{"compound": "NiMgSi3", "space_group": "Cmmm", "method": "DFT-r2SCAN", "remark": "elastically unstable", "C11 [GPa]": 224, "C12 [GPa]": 92.5, "C13 [GPa]": 30.2, "C22 [GPa]": 266, "C23 [GPa]": 62.9, "C33 [GPa]": 182}
{"compound": "In2Zn2LaCa2", "space_group": "R-3m", "method": "DFT-r2SCAN", "C11 [GPa]": 98.8, "C12 [GPa]": 25.2, "C13 [GPa]": 21.1, "C33 [GPa]": 36.3, "C44 [GPa]": 34.5, "C14 [GPa]": 2.8}